According to TASK, ScAl3C3 in P6_3/mmc, no. 194 has a calculated Eg,dir^TASK − Eg,fund^TASK of 1.47 eV.
According to r2SCAN, BaPt2Be2 in I4/mmm, no. 139 has a mass per unit volume of 9.30 g/cm³, an energy relative to the most stable decomposition products of 76 meV/atom, an E_coh of 4.87 eV atom⁻¹ and a Fermi-level density of states of 0.26 per eV per atom.
At the HSE06 level, InSbSe in Pnma, no. 62 shows a calculated Eg of 1.47 eV.
At the PBEsol level, ScNbTe3 in R3m, no. 160 shows a ΔHf of -0.69 eV atom⁻¹.
According to r2SCAN+rVV10, NaSbTeO6 in P321, no. 150 has a mass per unit volume of 5.66 g/cm³, an energy relative to the most stable decomposition products of 28 meV/atom and an E_coh of 4.11 eV atom⁻¹.
At the r2SCAN level, the (10-11) surface of Tl4(TeO3)3 in P31 shows an E_surf of 0.20 J/m².
According to r2SCAN+U, K2FeGeO4 in C2221 has a ΔHf of -1.86 eV atom⁻¹.
According to r2SCAN, Ta2OsIr3Zn2 in P4_2/nnm, no. 134 has a net magnetic moment μ of 0.00 μB per atom.